{"compound": "monoclinic Rb2KInBr4", "space_group": "P2/m, #10", "method": "r²SCAN+rVV10", "calculated E_gap [eV]": 3.31}